Simulation summary

PBE gives tetragonal NaLi2CuTiSe4 (space group P-42m) (under 2 GPa pressure) a volume of 23.6 Å³/atom. PET-OMat-S (machine-learned potential) predicts that rhombohedral AlInPAs (space group R3m) (ε_biax = -0.8% in the (11-20) plane) has a volume of 24.6 Å³/atom.